Calculations on the reaction Hf(tfac)* + Htfac(g) → Hf(tfac)2* + H* (on O) (tfac = trifluoroacetylacetonate) at a top Hf atom (originally bonded to 6 O) on bare monoclinic HfO2(-111) (1.31 nm² cell) with rev-vdW-DF2//r2SCAN+rVV10 (remark: not checked against measurements; a state may be metastable) yield an energy change on ligand uptake of -1.94 eV.
In the lab, Ge (Fd-3m) shows a defect level below the conduction band of 0.3 eV (for S, donor (+/0), substitutional). With G0W0 from r2SCAN + r2SCAN relaxation energies, we obtain for a substitutional S impurity (S_Ge) in diamond-cubic germanium (remark: an unsure finite-size correction; spin-orbit coupling matters here, and is left out; not converged with the cell's size; not checked against measurements) a trap level E_t − E_v (0/1+) of 0.56 eV.
Calculations on a single gas-phase pair of neutral K and Ru atoms (lowest electronic state found, head-on collision, vs. center-of-mass energy) with scalar-relativistic PBE0 (remark: not checked against measurements) yield a classical turning point at 1 eV of 2.003 Å, a classical turning point at 3 eV of 1.765 Å, a classical turning point at 10 eV of 1.536 Å, a classical turning point at 30 eV of 1.303 Å, a classical turning point at 100 eV of 1.028 Å and a classical turning point at 300 eV of 0.803 Å.
With RPBE//r2SCAN+rVV10, we obtain for the reaction Zr* + 4 F* + Al(CH3)3(g) → ZrF3(CH3)(g) + AlF(CH3)2(g) at the added Zr atom (originally bonded to 6 F) on β-ZrF4(100) with one added ZrF4 unit (1.54 nm² cell) (remark: r2SCAN+rVV10 missed its lab check on which materials etch) an energy change of the overall reaction per etched atom of 0.05 eV.